Calculated properties

ScZrOs2 (Fm-3m), (111) face by r2SCAN → surface formation energy 2.8 J m-2
SnSe, doped with 10^18.1 cm⁻³ Na, grown at 200 °C with anion share 1 by r2SCAN (remark: in holes, at the solubility limit) → log10 doping limit (cm⁻³) 19.57